At the DFT (PBEsol) level, 4H-carborundum (4H structure, silicon lattice site with hexagonal local stacking) shows a Si-C bond length (4 nearest C atoms) of 1.89 Å and a longitudinal force constant Φ_L(Si–C) for the 4 C atoms nearest to Si of 10.1 eV/Å².